Simulation summary

Se6Sn2Ti (C2/m, no. 12) was studied in LDA (remark: without LO-TO splitting), where its maximum zone-center phonon frequency (no LO-TO splitting) equals 272 cm⁻¹.
zinc-blende MnN (F-43m) was studied in r²SCAN (remark: without LO-TO splitting), where its maximum zone-center phonon frequency (no LO-TO splitting) equals 529 cm⁻¹.